- Ag$_3$Au$_3$Ge$_{10}$P$_{12}$ (C2): strained cells' levels (r2SCAN, without spin-orbit coupling) deformation potential constant E$_1$ for electrons 1.9 eV
- copper cobaltite (CuCo$_2$O$_4$) (I4$_1$/amd): DFT (r2SCAN) elastic shear modulus 87 GPa, tensile modulus 230 GPa
- ZnGaAlSiN4 (I-4), (103) surface: DFT (r2SCAN) (remark: may be polar) surface formation energy 2.86 J m-2
- Ca$_2$AlSiAs (P6$_3$mc), spin polarization neglected: hybrid DFT (HSE06) V/N 23.9 A^3/atom
- BaPt$_5$Si (P4/mmm): DFT (PBEsol) compression modulus 157 GPa
- PdGeS (P2$_1$3), temperature: 600, bands: hse06, carriers: holes, doping: 19: AMSET without the carriers' screening of phonons (r2SCAN's bands fitted to HSE06's, with spin-orbit coupling) Fröhlich scattering fraction for holes in the impurity-free crystal at 600 K 86 %, intrinsic hole–polar-phonon scattering rate at 600 K 23.6 per ps, Seebeck coefficient calculated with AMSET at 600 K and a hole concentration of 10¹⁹ cm⁻³ 450 μV/K
- KBeP (Pnma), temperature: 300: Boltzmann equation in r2SCAN+rVV10 direction-averaged lattice contribution to the thermal conductivity at room temperature from Boltzmann transport theory at the r2SCAN level 4.04 W/m·K, lattice thermal conductivity along the least conductive direction at room temperature (dispersion-corrected r2SCAN) 1.35 W/m·K, κ$_{lat}$ anisotropy (most conductive over least conductive direction) at room temperature in r2SCAN with a dispersion correction 6.9, mean phonon Γ/ω (r2SCAN+vdW, 300 K) 2.1 %, off-diagonal share of the lattice thermal conductivity at room temperature from r2SCAN Boltzmann transport 5.00 %
- Nb2VO4 (Cm), double counting: following, bands: r2scan, kelvin: 600, wavelength: 633: r2SCAN+DMFT at 600 K with no U on the anions, paramagnetic, at long wavelengths n(ω→0) from DMFT 3.09